- an O vacancy with added 2 H near the interface of Si4O5N2 on Si(001), 4.7 Å into the amorphous Si4O5N2 from interface 1: HSE (remark: one site in one model; the passivant doesn't stay bonded at the defect) total spin magnetization in charge state +2 0.00 Bohr magnetons